Computed values

At the r2SCAN level, a SrCaTi2Pd4Sb4(100) slab (I-4, no. 82) shows a surface energy per unit area of 0.87 J/m2. According to r²SCAN+rVV10, a Mg2SnAs2(0001) slab (P-3m1, no. 164) has a surface energy per unit area of 0.39 J/m2. According to r2SCAN, a Nb2V2C3(101) slab (C2/m, no. 12) has a surface energy per unit area of 2.28 J/m2. According to r2SCAN, a Sc2GeS5(101) slab (P-1, no. 2) has a surface energy per unit area of 0.56 J/m2. At the r²SCAN+rVV10 level, a K2Ba6Cd7Sn9Ge30(11-23) slab (R3, no. 146) (remark: may be polar) shows a surface energy per unit area of 0.80 J/m2. According to r²SCAN+rVV10, the (0001) surface of InAl4BiSb4 (R3m) (remark: may be polar) has a surface energy per unit area of 0.84 J/m2. At the PBEsol level, the (100) surface of GeAs (Fm-3m) shows a surface energy per unit area of 0.47 J/m2. At the r2SCAN level, a MgZrRhGa(100) slab (F-43m, no. 216) shows a surface energy per unit area of 1.40 J/m2. According to r2SCAN, a chalcopyrite BeSnAs2(112) slab (I-42d, no. 122) (remark: may be polar) has a surface energy per unit area of 0.88 J/m2. According to r2SCAN, an In2WO4(01-11) slab (P-3m1, no. 164) has a surface energy per unit area of 0.01 J/m2. At the PBEsol level, the (001) surface of NbMo2C2 (Cmcm) shows a surface energy per unit area of 2.35 J/m2. At the r2SCAN level, the (11-20) surface of Sc4Zr5 (R-3m) shows a surface energy per unit area of 1.52 J/m2. According to r²SCAN+rVV10, a Se5S(001) slab (C2/c, no. 15) has a surface energy per unit area of 0.15 J/m2. According to r2SCAN, the (100) surface of Tl2WO3(TeO3) (P213) has a surface energy per unit area of 0.23 J/m2. At the r2SCAN level, an IrAlSi(221) slab (Cmce, no. 64) shows a surface energy per unit area of 1.86 J/m2. At the r2SCAN level, the (112) surface of Ni4BeSi (P4/mmm) (no spin) shows a surface energy per unit area of 2.36 J/m2.